Computed values

We ran r2SCAN+rVV10 on tetragonal (P42/nmc) ZrO2 with La on 18.8% of the cation sites and compensating vacancies on 4.69% of the O sites (stress-free, one quasi-random Zr26La6O61 cell) (remark: not checked against measurements; the tetragonal cell is distorted, and is tetragonal only on average; nearer to cubic than to tetragonal) and found that its Hill-averaged bulk modulus is 185 GPa and its modulus of rigidity (Hill average) is 78 GPa.
We ran HSE06 ΔSCF on r2SCAN+rVV10 geometries on a C atom (bonded to 3 H and S) of intact adsorbed MeSH on clean Si(100)-p(2×2) with buckled dimers (adsorbed at a surface density of 0.85 × 10¹⁴ per cm²) (remark: its lab check passed, but had no case like this; at best metastable, as a reacted form is lower; less sure, as electrons probably drifted into a level that the hole pulls down) and found that its C 1s core-electron binding energy (CEBE) from the adsorbate-free substrate's vacuum level on a scale anchored to one measured line is 290.81 eV.
When decomposition of adsorbed CH₃C(O)CHC(CH₂)O to adsorbed CH₃C(CH)O and adsorbed CH₂CO on the Cu(111) surface is calculated with r2SCAN+rVV10//rev-vdW-DF2 (remark: not checked against measurements), the reaction energy at infinite separation of the adsorbed species is 1.51 eV.
When an oxygen–zinc divacancy in ZnGaInO₄ in P2/m, no. 10 (cation-ordered structure, O site coordinated by 2 Ga + 2 Zn (mean distance 1.99 Å), total magnetic moment 1 μB for q = +1 and 0 μB for q = 0) is calculated with HSE06 (remark: one charge is never the lowest (negative U)), the (+/0) defect level above the top of the valence band is 0.57 eV and the (+/0) defect level below the bottom of the conduction band is 2.45 eV.